| formula | space group | method | remark | mean electron mass [electron masses] |
|---|---|---|---|---|
| Zn2Ge2P3Bi | C2 | PBEsol | - | 0.06 |
| triclinic ordered Al0.25In0.75P0.5As0.25Sb0.25 | No. 1 | r2SCAN | - | 0.08 |
| triclinic MgCdZnS3 | No. 1 | AM05 | - | 0.20 |
| CsSiSe3 | P-1 | PBEsol | doubtful: two programs disagree under PBEsol | 0.79 |
| tetragonal ordered LuSc0.5In0.5N2 | No. 123 | r2SCAN | - | 0.10 |
| orthorhombic ordered Ba0.25Ca0.75Se | No. 65 | r2SCAN | doubtful | 0.42 |
| tetragonal AgPbTeF | No. 129 | r2SCAN | doubtful | 0.29 |
| LiAgAl2Se3Te | P1 | PBEsol | - | 0.19 |
| rhombohedral Na2CuRhCl6 | No. 146 | r2SCAN | - | 1.95 |
| monoclinic SrTiNb2O8 | No. 12 | r2SCAN | - | 1.43 |
| KLuTe2 | R-3m | BEEF-vdW | - | 0.45 |
| Sr2Au2SSeF2 | P4mm | EV93 | - | 0.36 |
| rhombohedral Pb3Sb2S4Te2 | No. 166 | HSE06 | - | 0.13 |
| tetragonal CdSnZn2Te4 | No. 82 | PBEsol+D3(BJ) | - | 0.22 |
| cubic Ba2ZrMnO6 | No. 225 | vdW-DF | not the ground state; doubtful | 0.88 |
| LiScTe2 | P-3m1 | WC | - | 0.55 |